compound  symmetry  case  theory  remark  result
KNbTe₂  #160  -  r²SCAN+rVV10  -  bulk elastic modulus 50 GPa
Hf₂InC  #166  -  r2SCAN  -  magnetic moment per atom 0.00 μB/atom
SrCaMgAl₃Si₃P  #6  -  Meep, on r²SCAN with the gap of HSE06  -  wire-grid polarizer extinction ratio at 365 nm 55.9 dB; transmission of the wire grid at 365 nm 59 %
MgNi₃O₄  #139  -  r²SCAN+U  -  E_form -1.70 eV/atom
Ba₄Hf₃TaO₁₂  #229  -  r2SCAN  -  E_form -3.51 eV/atom
Cs₂PbGe  #112  temperature: 300  Boltzmann equation in r²SCAN  -  orientation-averaged phonon thermal conductivity at room temperature from r²SCAN Boltzmann transport calculations 0.17 W m-1 K-1; lowest directional κ_L at room temperature (r2SCAN, phonon BTE) 0.15 W m-1 K-1; highest-to-lowest directional ratio of lattice thermal conductivity κ_l at room temperature obtained by solving the BTE with r2SCAN force constants 1.12; average relative linewidth ⟨Γ/ω⟩ at room temperature from the r2SCAN phonon Boltzmann equation 6.94 %; fraction of the phonon thermal conductivity carried by interband tunneling at room temperature (r2SCAN BTE) 53.24 %
ScBeB₄  #65  -  r2SCAN  -  magnetic moment per atom 0.00 μB/atom
V2SiO5  Fddd  -  r2SCAN  -  modulus of rigidity 72 GPa; Young's modulus of elasticity 193 GPa
Sr₂TmTaO₆  #14  -  HSE06  4f levels left out  calculated smallest direct gap 5.55 eV
CsBaCdGaTe₄  #15  -  HSE06  -  calculated smallest direct gap 1.69 eV; density 5.10 g cm⁻³; decomposition energy (negative if stable) 83 meV atom⁻¹
ThMg₄As₄  #166  -  r²SCAN+rVV10  -  bulk elastic modulus 67 GPa
NaAsP₂S₆  #1  -  G0W0 from r²SCAN  -  calculated smallest vertical QP gap minus fundamental QP gap (G₀W₀ without e–h interaction) 0.47 eV